Computed values

When the reaction Si-O + H2O → Si-OH + H-O of one molecule with one Si-O bond in amorphous ZrSiO4 (at one 1.58 Å bond picked as typical, with the attacked Si bonded to 4 O, and the leaving O to 1 Si and 1 Zr at an angle of 140° to the bond) is calculated with transition-state theory on r²SCAN+rVV10 (remark: not checked against measurements; a learned potential made the glass; other bonds change too; may be several orders of magnitude too high; the search is unsure in glasses with a metal; the attacked bond doesn't fully break; no tunnelling or back reaction), the log10 of the rate per bond in s⁻¹ (in equilibrium with the gas at 1 bar, 25 °C) is -20.9.
We ran r²SCAN+rVV10 on the reaction HexSH → C6H13S* + H* (by S-H scission; HexSH = hexanethiol) on Cu (111), bare (lateral cell area: 0.88 nm²) (remark: this method missed its lab check on barriers; crowded by its periodic images) and found that its activation barrier (from the adsorbed state) is 0.41 eV.
We ran r²SCAN-D4//PBE0-D3(BJ) on the gas-phase reaction WCl5(NH3) → WCl5 + NH3 (remark: this method missed its lab check; spin-orbit coupling is treated only roughly) and found that its bond dissociation enthalpy at 298 K is 112.1 kJ/mol.
When the etch step (*Si)2(*SiH)SiCl + H2O(g) → (*Si)2SiCl(OH) + *SiH2 (H2O breaking the Si-Si dimer bond) on H/Si(100)-(2×1) with H-Si-Si-H dimers (periodic slab with a lateral area of 1.18 nm²) is calculated with r²SCAN+rVV10, the zero-point correction to the activation barrier (from the adsorbed state) is -0.06 eV, the zero-point correction to the transition-state energy (relative to the separated reactants) is 0.00 eV, the zero-point correction to the adsorption energy before reaction is 0.06 eV and the zero-point correction to the reaction energy (from the separated reactants to the product) is 0.02 eV.
When the gas-phase dissociative ionization e⁻ + MoO2HCl → MoO2Cl + H⁺ + 2 e⁻ is calculated with r²SCAN-D4//ωB97X-D3(BJ) (remark: not checked against measurements), the thermochemical threshold energy at 0 K is 16.57 eV.
We ran r²SCAN on a Zn atom (bonded to 5 O; 3.69 Å from the defect) at interstitial H (charge -1; as H on metal; nearest metals Zn at 1.8 Å, In at 1.8 Å, In at 2.8 Å, Ga at 2.9 Å and In at 3.0 Å) in amorphous mixed oxide of indium, gallium and zinc in the atomic proportions 4:1:1 (remark: not checked against measurements; a learned potential made the glass; usually not the lowest form at this charge; without the cell's charged background, about 0.2 eV higher per unit of positive charge; with the core hole its sign may differ) and found that its initial-state Zn 1s binding-energy shift (relative to its element's mean in the defect-free film) is -0.06 eV and its initial-state Zn 1s binding-energy shift (relative to the same atom without the defect) is -0.10 eV.
When an ordered monolayer of the alcohol C12H26O (R-OH → RO* + H*, R = dodecyl, H* on a surface anion) on clean monoclinic HfO2(-111) is calculated with BEEF-vdW on rev-vdW-DF2 geometries (remark: this kind of calculation missed its lab check; at one density or more, protons moved, so the layer isn't quite the equation's product), the packing density with the lowest energy per molecule (out of 2.29 and 4.58) is 2.29 molecules/nm².
When interfacial O in the Cu(111)/bcc-Ta(110) coincidence-lattice supercell (one impurity atom per 0.78 nm², near-coincidence match of 14:10 surface cells, in-plane rotation 10.2°, misfit accommodated by straining the tantalum 3.1% and -2.7%) is calculated with r²SCAN (remark: this method missed its lab check; an idealized interface, with no sites tried inside the Ta; the conductor would break within itself first), the Rice-Wang change in the work of separation per solute atom (negative if embrittling) (solute on the Cu fracture surface) is 2.36 eV and the change in the work of separation per area (solute on the Cu fracture surface) is 0.49 J/m².
We ran LDA on wurtzite-structure AlN containing 25 at.% calcium and 12.5 at.% tantalum relative to total cations (zero stress, one Al30Ca12Ta6N48 special quasirandom structure (SQS), single-domain) (remark: not checked against measurements) and found that its piezoelectric constant e33 is 2.35 C/m², its piezoelectric constant e31 is -0.45 C/m², its piezoelectric constant e15 is -0.32 C/m² and its piezoelectric constant e31,f of a clamped film is -2.00 C/m².
When PH2* dissociation to PH* + H* on Si-terminated RhSi(011), a MnP-type structure indexed with b < a < c is calculated with harmonic transition-state theory on r²SCAN+rVV10//rev-vdW-DF2 (remark: the same calculation in rev-vdW-DF2 missed its lab check on barriers), the log10 of the forward rate constant in s⁻¹ (200 °C) is 8.4, the log10 of the forward rate constant in s⁻¹ (300 °C) is 9.3, the log10 of the forward rate constant in s⁻¹ (400 °C) is 9.9 and the log10 of the backward rate constant in s⁻¹ (300 °C, per site at unit coverages) is 7.7.
When the gas-phase dissociation V(O)Me → VO + CH3 is calculated with PBE0-D3(BJ)//ωB97X-D3(BJ) (remark: not checked against measurements), the bond dissociation energy at 0 K is 2.19 eV.
We ran r²SCAN ΔSCF on r²SCAN+rVV10 geometries on a Sn atom (bonded to 4 N, and to 2 Ir of the surface) of intact adsorbed Sn(NMe2)4 on bare Ir(111) (coverage 0.98 per nm²) (remark: its lab check passed, but had no case like this; partly dissociated, with a bond stretched by over 18%; its calibration, in a metal, may not carry over; at best metastable, as a reacted form is lower) and found that its core-level Sn 3d5/2 binding energy (from the Fermi level, calibrated to one measured line) is 485.06 eV.